Calculated properties

Task: estimate the DFT (r2SCAN) result for PdSe [P42/mmc] (remark: without scattering by electrons).
Answer: lattice thermal conductivity along the a axis at 300 K from the Boltzmann transport equation with r2SCAN 17.48 W/(m·K), κ_ph(300 K) parallel to b from the Peierls–Boltzmann equation at the r²SCAN level 17.48 W/(m·K), c-axis phonon thermal conductivity κ_ph at T = 300 K (Boltzmann transport equation, r²SCAN meta-GGA) 12.05 W/(m·K), isotope-pure κ_ph at T = 300 K, averaged over directions (BTE, r2SCAN) 16.20 W/(m·K) and max. principal κ_L (300 K, BTE, r2SCAN) 17.48 W/(m·K)

Q: What does Boltzmann equation in r2SCAN give for Ga2GeO5 [Pnnm]?
A: The fraction of the phonon thermal conductivity carried by interband tunneling at 300 K (r2SCAN BTE) is 18.44 %, the lattice thermal conductivity anisotropy ratio κ_max/κ_min at 300 K (BTE, r2SCAN) is 1.45, the lattice contribution to the thermal conductivity along the least conducting axis at 300 K, calculated by solving the BTE with the r²SCAN functional is 2.51 W/(m·K), the ⟨Γ/ω⟩ (phonon BTE, r2SCAN, 300 K) is 3.39 % and the directionally averaged lattice contribution to the thermal conductivity at 300 K (DFT, r2SCAN) is 3.19 W/(m·K).

Task: estimate the DFT (r2SCAN) result for a (010) slab of Hf2ZrO [Cc, #9].
Answer: work function 3.67 eV

Q: What does r2SCAN+rVV10 give for SrPt3O6 [Cmmm]?
A: The formation energy is -1.21 eV/atom.

Q: What does DFT (r2SCAN) give for RhIrIn2 [Fm-3m, #225]?
A: The formation energy is -0.33 eV/atom.

Task: estimate the DFT (r2SCAN) result for MgAl2Ge2 [P-3m1, #164].
Answer: second-highest principal plasma energy divided by the highest 0.89, total solar absorptance of a smooth, flat surface 52 %, luminous transmittance in daylight (10 nm film) 16 %, −ε′/ε″ (633 nm) 0.00, spectral reflectance at 633 nm 48 % and polarization-dependent reflectance difference (633 nm) 5 points

Task: estimate the hybrid DFT (HSE06) result for AgTaS2 [P63mc, #186] (remark: without spin-orbit coupling).
Answer: theoretical band gap 0.11 eV

Task: estimate the r2SCAN+rVV10 result for GdH2Cl [R-3m, #166].
Answer: theoretical band gap 1.84 eV

Q: What does DFT (r2SCAN) give for a (101) slab of SmCuSb2 [P4/nmm, #129]?
A: The work function is 4.46 eV.

Task: estimate the hybrid DFT (HSE06) result for alpha-Y2Si2O7 [P-1].
Answer: theoretical band gap 6.48 eV

Q: What does r2SCAN+rVV10 give for a (103) slab of MgHgSn2As4 [I-4, #82]?
A: The E_surf is 0.72 J/m2.

Q: What does DFT (r2SCAN) give for zinc-blende BeO?
A: The hydrostatic piezoelectric coefficient d_h is 0.0 pC/N, the maximum shear piezoelectric coefficient is 0.2 pC/N, the highest piezoelectric coupling k² for thickness-shear vibration is 0.0 % and the clamped piezoelectric film sensing FoM is 0.9 GV/m.

Task: estimate the AMSET without the carriers' screening of phonons (r2SCAN's bands fitted to HSE06's, with spin-orbit coupling) result for Mg3ZnO4 [Pmn21, #31].
Answer: Fröhlich scattering fraction for holes in the impurity-free crystal at 900 K 75 %, ratio of the maximum p-type power factor along the best axis to the worst-axis power factor at the same carrier concentration (AMSET, 900 K) 1.9, (S²σ)_max for hole doping along the highest-PF axis (AMSET, T = 900 K) 1.6 μW/(cm K²), p-type conductivity at p = 10¹⁹ cm⁻³ and 900 K (AMSET) 0.00 S/cm and hole mobility at p = 10¹⁹ cm⁻³ and 900 K (AMSET) 0.0 cm²/Vs

Task: estimate the DFT (r2SCAN) result for ScFeAl [Amm2, #38].
Answer: average volume per atom 16.2 Å³/atom

Q: What does DFT (r2SCAN) give for V6O13 [C2/m]?
A: The crystal density is 3.95 g/cm^3, the energy relative to the most stable decomposition products is -11 meV atom⁻¹, the cohesive energy E_c is 6.01 eV/atom and the total density of states (TDOS) at E_F is 0.23 per eV per atom.
As measured, it has a density of 3.92 g/cm³.

Q: What does r2SCAN, with independent particles give for YCu6O8I [Fm-3m, #225]?
A: The optical constant k of the film at 193 nm is 1.15 and the index of refraction of the film at 193 nm is 2.23.